First-principles data

Cr-Zn compound CrZn5 (Cmmm) / r2SCAN / d ln M/d ln V 0.67 / bulk modulus B 93.2 GPa
Co-Pd-Pt compound Co3Pd3Pt2 (Cmmm) / r2SCAN / Co 3d orbital occupancy per atom 7.6 / normalized first moment of the occupied Co 3d projected density of states about EF -2.80 eV / Pd 4d orbital occupancy per atom 9.3 / normalized first moment of the occupied Pd 4d projected density of states about EF -3.16 eV / Pt 5d orbital occupancy per atom 9.0 / normalized first moment of the occupied Pt 5d projected density of states about EF -3.49 eV
gadolinium yttrium oxide (GdYO3) (Pnma) / r2SCAN / electron effective mass along [010] 0.44 m₀ / electron effective mass along the c axis 0.58 m₀ / me* along a 0.77 m₀
BaPd2Ge (Pmmn) / r2SCAN / V/N 23.6 A^3/atom
Ta-Co-Ni compound Ta2Co3Ni2 (C2/m) / r2SCAN (remark: metallic, and in good metals electrons carry most of the heat) / K/μ 2.14 / compressional wave velocity 4.93 km/s / transverse elastic wave velocity vt 2.64 km/s / mean sound velocity vm 2.95 km/s / Debye temperature 379 K / minimum lattice thermal conductivity 1.1 W m-1 K-1
strontium lanthanum molybdenum oxide (Sr2LaMoO6) (P2_1/c) / r2SCAN+U / magnetic ordering temperature in the mean-field approximation 18 K / TCW -16 K / energy width of the spin-wave spectrum 11 meV / highest magnon speed 6.6 km/s / lowest magnon velocity 0.58 km/s
Rb2BaNpS4 (P2/m) / r2SCAN+rVV10 / distance to the convex hull 37 meV/atom / cohesive energy (E_coh) 4.51 eV atom⁻¹ / density 4.54 g/cm3 / heat of formation with spin-orbit effects included -1.883 eV atom⁻¹
Ni-Ru-Ga compound Ni3RuGa4 (P4/mmm) / r2SCAN / ε′(633 nm) -2.2 / ε2 at 633 nm 16
MnTiVSe4 (Cm) / r2SCAN / electron effective mass along [010] 0.55 m₀ / me* at 29° from [101] 2.4 m₀ / me* at 14° from [10−1] 25 m₀
C2H3AgN4 (C2/c) / r2SCAN+rVV10 / electron band mass 1.80 m₀
Sr2MgAu4Al3 (P-4m2) / r2SCAN / unscreened Drude plasma frequency ħω_p 4.73 eV / minimum Drude plasma frequency over polarization directions 3.88 eV / lowest bulk plasmon energy 8.47 eV / −ε′/ε″ (633 nm) 0.89 / opaque-surface solar absorptance α_sol 28 % / visible transmittance T_vis at a film thickness of 10 nm 31 %
strontium manganese fluoride (SrMn4F12) (Im-3m) / r2SCAN+U / Mn magnetic moment 3.88 Bohr magnetons
Mg-Zn compound Mg2Zn17 (R-3m) / r2SCAN / reflectance (λ = 450 nm) 80 % / reflectance (λ = 550 nm) 79 % / reflectance (λ = 633 nm) 78 % / reflectance (λ = 650 nm) 78 %
Y-In-Sn compound YInSn2 (P4/mmm) / r2SCAN / calculated band gap with SOC 0.00 eV
yttrium molybdenum telluride (YMo6Te8) (R-3) / r2SCAN+rVV10 / L* 73 / CIE 1976 a* coordinate -2 / CIELAB b* (+ yellow, − blue) 0.00 / chroma C* 2
potassium lithium lead oxide (KLiPbO3) (P2_1/m) / r2SCAN / K 3p orbital occupancy per atom 6.0 / centroid of the occupied K 3p PDOS (E_VBM = 0) -11.77 eV / Pb 6s orbital occupancy per atom 1.0 / centroid of the occupied Pb 6s PDOS (E_VBM = 0) -6.51 eV / Pb 6p orbital occupancy per atom 0.9 / centroid of the occupied Pb 6p PDOS (E_VBM = 0) -2.80 eV